Q: What does HSE06 give for a-InGaZnO4 with interstitial H (168-atom model no. 1, EF = E_CBM, chemical potential from ½H2) (remark: a learned potential made the glass; the activation energy is too high, to judge by measurements; the highest saddle's energy is only estimated)?
A: The E_form,min + E_mig (long-range), charge +1 is 0.37 eV.